First-principles data

compound	symmetry	functional	result
TlAsF₆	#148	an optimally tuned hybrid (PBE-based, with a spin-orbit correction)	calculated excess of the least direct gap over the band gap, by the optimally tuned hybrid 0.13 eV
LaMgPd	#189	r²SCAN+rVV10	density 6.30 g/cm³; energy above competing phases -10 meV/atom; cohesive energy 4.13 eV/atom; states at Fermi level 0.71 per eV per atom
Pb₂TeO₂F₄	#12	r²SCAN+rVV10	density 6.81 g/cm³; energy above competing phases 72 meV/atom; cohesive energy 4.02 eV/atom
SrIn2AsP	P-3m1	GGA-PBE	net moment 0.00 μB/atom